{"compound": "PtB(100) surface", "space_group": "I4/mmm", "system": "9.5 Å film", "method": "DFT-PBEsol", "electronic DOS in a window of about ±0.2 eV centered on the Fermi energy [states/eV per atom]": 0.312}
{"compound": "Zr₃W₃N₄(100) surface", "space_group": "C2", "system": "3.9 Å film", "method": "r2SCAN+SOC", "electronic DOS in a window of about ±0.2 eV centered on the Fermi energy [states/eV per atom]": 0.513}
{"compound": "SrZnGa(112̄0) surface", "space_group": "P6₃/mmc", "system": "9.1 Å film", "method": "DFT-r2SCAN", "remark": "doubtful", "electronic DOS in a window of about ±0.2 eV centered on the Fermi energy [states/eV per atom]": 0.899}
{"compound": "Zr₃CP(100) surface", "space_group": "Cmcm", "system": "6.9 Å film", "method": "vdW-DF3-opt2", "electronic DOS in a window of about ±0.2 eV centered on the Fermi energy [states/eV per atom]": 0.848}
{"compound": "Mg4AgIn5", "system": "(110) film, about 9 Å thick, with Sn for the outermost In", "method": "DFT (LDA)", "electronic DOS in a window of about ±0.2 eV centered on the Fermi energy [states/eV per atom]": 0.401}
{"compound": "Pd₂AsTe(112̄0) surface", "space_group": "P6̄m2", "system": "6.0 Å film", "method": "r2SCAN+SOC", "electronic DOS in a window of about ±0.2 eV centered on the Fermi energy [states/eV per atom]": 0.451}
{"compound": "WRh2", "space_group": "Pnma", "system": "(010) surface, 4.3 Å film", "method": "DFT-r2SCAN", "electronic DOS in a window of about ±0.2 eV centered on the Fermi energy [states/eV per atom]": 1.121}
{"compound": "NiAl₆(101̄0) surface", "space_group": "R3̄", "system": "10.5 Å film", "method": "DFT (LDA)", "electronic DOS in a window of about ±0.2 eV centered on the Fermi energy [states/eV per atom]": 0.399}